Crystal, Symmetry, Theory, Polarization-dependent absorption edge shift [eV], IPA optical dielectric constant, Theoretical maximum solar cell efficiency for a film 500 nm thick [%], Linear absorption coefficient at a wavelength of 589 nm [per μm]
RbKTe₂, Pbam, r2SCAN+rVV10 with independent particles and HSE06's gap, 1.42, 5.64, 17.3, 9.68